DFT results

rev-vdW-DF2 run on clean Rh(111), ordered monolayer of the carboxylic acid C13H23F3O2 (R-COOH → RCOO* + ½ H2, R = 12,12,12-trifluorododecyl), packing density 4.02 molecules/nm², 1 per supercell finished: number of gauche bonds in the tails = 0 per cell, mean number of bonds to the surface = 2 per molecule, mean bond length from the molecule's O to the surface's Rh = 2.08 Å
DFT-HSE06 run on monoclinic HfO2, Ta–Lu complex (Ta_Hf–Lu_Hf), charge +1, spin 1/2, about C1 symmetry, nucleus: O with 2 Hf at 2.14 to 2.16 Å and 1 Lu at 2.33 Å, with the most spin finished: isotropic ¹⁷O hyperfine coupling a = -44.4 MHz, axial ¹⁷O hyperfine coupling b (A∥ = a + 2b) = -119 MHz, quadrupole coupling eQVzz/h of ¹⁷O = -14.4 MHz, field-gradient asymmetry η = 0.27, net spin on the atom (in its Voronoi cell) = 0.805 electrons, net s spin on the atom (in its PAW sphere) = 0.011 electrons
r²SCAN on HSE06 geometries run on alpha-quartz GeO2, H–Al complex (H_i–Al_Ge), charge +1, spin 1/2, about C1 symmetry, nucleus: H with 1 O at 0.99 Å, part of the defect, 3.78 Å from the atom with the most spin (remark: HSE06, which gave the structure, may spread the hole too far) finished: isotropic ¹H hyperfine coupling a = -0.33 MHz, axial ¹H hyperfine coupling b (A∥ = a + 2b) = 1.05 MHz, net spin on the atom (in its Voronoi cell) = 0.000 electrons
r²SCAN+rVV10 run on MgAl2O4 glass, one Ar atom, at one cell's bottleneck, in a ring of 4 Al, 1 Mg and 5 O atoms, centred 1.57 Å from the nearest atom of the undisturbed glass, closest contact Ar to O 2.48 Å (remark: not checked against measurements; a learned potential made the glass; bonds of the glass change; a lower path may be missing) finished: barrier to permeation (highest point of the easiest path through the glass, relative to the free gas) = 4.39 eV, barrier to diffusion (highest point of the easiest path through the glass, relative to the lowest site) = 3.86 eV, zero-point correction to the barrier to permeation = 0.03 eV
r²SCAN + harmonic transition-state theory run on an O vacancy near the interface of amorphous SiO2 on β-Ga2O3(-201), 1.0 Å into the β-Ga2O3 from interface 1, total charge +2, reaction: H in the O vacancy + H on a nearby anion → the vacancy + H2 (remark: one path at one site in one model; only H's modes are counted; no tunnelling; not checked against measurements) finished: kinetic isotope effect on the forward rate, hydrogen over deuterium (at 125 °C) = 3.2, kinetic isotope effect on the forward rate, hydrogen over deuterium (at 400 °C) = 2.1, kinetic isotope effect on the reverse rate, hydrogen over deuterium (at 125 °C) = 1.8, kinetic isotope effect on the reverse rate, hydrogen over deuterium (at 400 °C) = 1.7
HISS run on alpha-Al2O3, interstitial Ni (Ni_i), overall spin moment 1 μB when the defect charge is +3, 2 μB when it is +2 (remark: the carrier changes its orbital on the way; from an extrapolated curve; such barriers missed their lab check, and real ones can be far lower) finished: classical capture barrier from the configuration-coordinate curves (hole capture at charge +2) = 0.06 eV
DD-r²SCAN run on 4H-CSi, vacancy–Al complex (V_C–Al_Si), global-minimum configuration found for each charge state (remark: the spin is unsure; not checked against measurements) finished: lowest principal value of the elastic dipole (positive if it expands the crystal) (charge -1, Fermi level at the valence band top) = -11.1 eV, middle principal value of the elastic dipole (positive if it expands the crystal) (charge -1, Fermi level at the valence band top) = -3.7 eV, highest principal value of the elastic dipole (positive if it expands the crystal) (charge -1, Fermi level at the valence band top) = 19.3 eV
r²SCAN+rVV10//rev-vdW-DF2 run on SiH(CH3)3(ads) on I-precovered Mo(110) with an I areal density of 5.3 × 10^14 cm⁻², supercell area of 1.12 nm² (remark: the same calculation in rev-vdW-DF2 missed its lab check on clean surfaces; an adsorbed state may be short-lived; it may split as it lands) finished: change in adsorption energy from the clean surface (positive if weaker) = 0.19 eV